Simulation summary

At the PBEsol ΔSCF on r2SCAN+rVV10 geometries level, a C atom (bonded to 2 F and C, and to O of the surface) of intact adsorbed hexafluorobutadiene on bare monoclinic-phase HfO₂ (1̄11) substrate (adsorbed at an areal density of 0.76/nm²) (remark: its lab check passed, but had no case like this; at best metastable, as a reacted form is lower) shows a core-level C 1s binding energy (from the vacuum level of the adsorbate-free surface, calibrated to one measured line) of 296.22 eV. According to r2SCAN+rVV10, a 2-atom Al cluster on α-cristobalite SiO2(101) with 2.4 OSiMe3 and 2.4 OH per nm² (lowest flat-lying form) (remark: may include a change of the surface itself; an atom lies within the surface; the flat form isn't level) has a shortest Al-Al distance within the cluster of 2.72 Å, a shortest distance to a surface H atom of 2.67 Å, a net Bader charge on the cluster of 0.17 e, a net Hirshfeld spin moment on the cluster of 1.6 μB and an adhesion energy against the free cluster frozen in this shape (positive if bound) of 0.46 eV.